Q: What does PBE+D3(BJ) give for Hf1 Se8 Sn3 [P-4m2] (at 4 GPa) (remark: doubtful: the average over energy may be far from the value at the Fermi level itself, and can even change the other way)?
A: The electronic DOS in a window of about ±0.4 eV centered on the Fermi energy is 0.235 states/eV per atom.